{"compound": "InGaZnO₄ (amorphous, low density, 5.24 g/cm³)", "system": "In atom (bonded to 5 O and 1 H; to 5 O without the defect; 1.94 Å from the defect) at an O vacancy holding one H (charge +1; as H on metal; the missing O was bonded to 1 In, 1 Ga and 1 Zn; nearest metals Zn at 1.8 Å, In at 2.0 Å, Ga at 2.8 Å, Zn at 3.0 Å and Zn at 3.3 Å)", "method": "LAK on r²SCAN geometries", "remark": "such values missed their lab check, which had only other elements; a learned potential made the glass; the structure isn't a minimum in HSE06", "quadrupole coupling C_Q of ¹¹⁵In [MHz]": -182}
{"compound": "amorphous SiO₂ surface with an OH density of 4.1 nm⁻²", "system": "inhibitor layer of bis(dimethylamino)dimethylsilane (bound by SiMe2(NMe2)2 + H* → SiC4H12N* + C2H7N), 1.45 nm² surface unit cell, packing density 0.7 molecules/nm²", "method": "r²SCAN+rVV10", "remark": "one patch of a glass that a learned potential made; the slab has a lower form", "fraction of the surface covered by the molecules' van der Waals spheres": 0.25, "diameter of the widest opening [Å]": 9.5, "mean height of the molecules' top atoms above the surface [Å]": 3.2}